{"formula": "Ag4AlGa3Se8", "sg": "P1, #1", "xc": "HSE06", "average distance between Ga and its 4 nearest neighbours [Å]": 2.425}
{"formula": "Sr2InReO6", "sg": "P21/c", "xc": "HSE06", "calculated electronic band gap [eV]": 1.35}
{"formula": "NaLi2Ba3SbBi2", "sg": "Amm2, #38", "xc": "MACE-MPA-0 (machine-learned potential)", "aggregate shear-wave velocity V_S [km s⁻¹]": 1.689, "Debye temperature from elastic constants [K]": 170.9}
{"formula": "SrPt5Sb", "sg": "P-1, #2", "case": "point defect Sb_Pt^0 (site 2 of 5), 42-atom cell", "xc": "HSE06", "density of states N(E) averaged over approximately E_F ± 0.4 eV [states/eV per atom]": 0.438}
{"formula": "SrCaZrPbO6", "sg": "R3, #146", "xc": "SevenNet-l3i5 (machine-learned potential)", "bulk elastic modulus [GPa]": 119}
{"formula": "VCo3Si5", "sg": "I-4m2, #119", "xc": "vdW-DF2", "density of states N(E) averaged over approximately E_F ± 0.4 eV [states/eV per atom]": 0.377}
{"formula": "ilmenite-type ZnTiO3", "sg": "R-3", "case": "Ag substituting for Zn, 1 in 8", "xc": "PBEsol+SOC", "net spin magnetic moment per cell [Bohr magnetons]": 0.993, "maximum spin magnetic moment on a single atom [Bohr magnetons]": 0.401, "largest absolute orbital contribution to an atom's magnetic moment [Bohr magnetons]": 0.078}
{"formula": "Ba2LuInSe5", "sg": "P21", "case": "neutral In vacancy, 36-atom cell", "xc": "AM05", "net spin magnetic moment per cell [Bohr magnetons]": 1, "maximum spin magnetic moment on a single atom [Bohr magnetons]": 0.444}
{"formula": "SrO2", "sg": "Cmcm", "case": "(100) surface, 10.3 Å film", "xc": "HSE12", "ionization energy [eV]": 5.36}
{"formula": "(10-10) Ca3IrIn3Ge2 surface", "sg": "P-62m, #189", "case": "19.0 Å film", "xc": "SCAN+rVV10", "density of states N(E) averaged over approximately E_F ± 0.2 eV [states/eV per atom]": 0.579}
{"formula": "(11-20) Ag2ZrCl6 surface", "sg": "R-3, #148", "case": "9.9 Å film", "xc": "PBEsol", "EA [eV]": 4.44}
{"formula": "(001) VNiGe surface", "sg": "Pnma, #62", "case": "7.0 Å film", "xc": "HSE06", "calculated electronic band gap [eV]": 0.00}
{"formula": "(001) YZr5Zn6 surface", "sg": "Immm, #71", "case": "21.2 Å film", "xc": "HSE06", "electron work function [eV]": 4.16}
{"formula": "inverse trirutile WV2O6", "case": "point defect Mn_V, 1 in 8", "xc": "HSE06", "density of states N(E) averaged over approximately E_F ± 0.4 eV [states/eV per atom]": 0.044, "electron spin polarization in an energy window around E_F [%]": 100, "net spin magnetic moment per cell [Bohr magnetons]": 18, "maximum spin magnetic moment on a single atom [Bohr magnetons]": 3.817}
{"formula": "(110) ordered Mg0.5Zn2.5Hf2 surface", "sg": "P4/mmm, #123", "case": "9.1 Å film", "xc": "PBEsol", "density of states N(E) averaged over approximately E_F ± 0.2 eV [states/eV per atom]": 0.833}
{"formula": "NaLa2NbO6", "sg": "R3, #146", "case": "point defect Pb_La (site 2 of 2), 1 in 6", "xc": "r2SCAN", "net spin magnetic moment per cell [Bohr magnetons]": 1, "maximum spin magnetic moment on a single atom [Bohr magnetons]": 0.154}